crystal & symmetry & functional & calculated E_g [eV] \\
\hline
Ba2CaTeO6 & Fm-3m & HSE06@PBE & 5.09 \\
ScGaAl4N6 & P3m1 & GGA-PBE & 2.88 \\